C10H12O2 (P-1) / r2SCAN+rVV10 / energy separation between the two highest valence bands: 0.11 eV
parahilgardite (Ca2B5O9Cl·H2O) / r2SCAN meta-GGA / energy separation between the two highest valence bands: 0.03 eV
K2PbZrTe4 (P2/m) / r2SCAN+rVV10 / energy separation between the two highest valence bands: 0.25 eV
Li8As2Po (Immm) / r2SCAN meta-GGA / energy separation between the two highest valence bands: 0.00 eV
Sr3Ga2N4 (strontium gallium nitride) (C2/c) / r2SCAN meta-GGA / energy separation between the two highest valence bands: 0.16 eV
Na2HgSiS4 (I-4) / r2SCAN+rVV10 / energy separation between the two highest valence bands: 0.27 eV
Rb2Hg2SnTe4 (rubidium mercury tin telluride) (C2/m) / r2SCAN+rVV10 / energy separation between the two highest valence bands: 0.71 eV
MgZrN2 (magnesium zirconium nitride) (Pnma) / r2SCAN meta-GGA / energy separation between the two highest valence bands: 0.54 eV
K2BaThS4 (P2/m) / r2SCAN+rVV10 / energy separation between the two highest valence bands: 0.06 eV
CsRbZrCl6 (P-31c) / r2SCAN+rVV10 / energy separation between the two highest valence bands: 0.00 eV
C10H20N4O4S (P-1) / r2SCAN+rVV10 / energy separation between the two highest valence bands: 0.06 eV
Cs2HoLuS4 (P-3m1) / r2SCAN+rVV10 / energy separation between the two highest valence bands: 0.00 eV
LiPbNpO5 (lithium lead neptunium oxide) (C2/c) / r2SCAN meta-GGA / energy separation between the two highest valence bands: 0.10 eV
inverse perovskite Rb3AuO / r2SCAN+rVV10 / energy separation between the two highest valence bands: 0.00 eV
PbHfF6 (Cmme) / r2SCAN meta-GGA / energy separation between the two highest valence bands: 0.46 eV
RbLuZnSe3 (rubidium lutetium zinc selenide) (Cmcm) / r2SCAN+rVV10 / energy separation between the two highest valence bands: 0.08 eV